crystal & space group & case & functional & remark & result \\
\hline
ordered TiGa0.5Al0.5(110) & Pmmm, orthorhombic & 9.3 Å film & vdW-DF-cx & - & density of states within about 0.2 eV of the Fermi energy 1.104 states/eV per atom \\
Ti3Ta2NbC6(100) & C2/m, monoclinic & 9.3 Å film & DFT (PBEsol) & - & density of states within about 0.2 eV of the Fermi energy 0.433 states/eV per atom \\
TaWMo & P3m1 & (11-20) surface, 4.5 Å film & DFT (PBE) & - & density of states within about 0.2 eV of the Fermi energy 1.224 states/eV per atom \\
hcp In & P6_3/mmc, hexagonal & - & DFT-LDA & - & density of states within about 0.2 eV of the Fermi energy 0.464 states/eV per atom; ⟨vF⟩ 13.08 10⁵ m/s \\
VMo4 & Fmmm, orthorhombic & - & vdW-DF-cx & - & density of states within about 0.2 eV of the Fermi energy 0.553 states/eV per atom \\
FeRu3(0001) & P6_3/mmc, hexagonal & 4.2 Å film & DFT-LDA & doubtful & density of states within about 0.2 eV of the Fermi energy 1.554 states/eV per atom \\
L21 LuCu2In(110) & - & 9.1 Å film & PBE+D3(BJ) & - & density of states within about 0.2 eV of the Fermi energy 0.500 states/eV per atom \\
L10 TiAl(110) & - & 16.0 Å film & WC & - & density of states within about 0.2 eV of the Fermi energy 0.998 states/eV per atom \\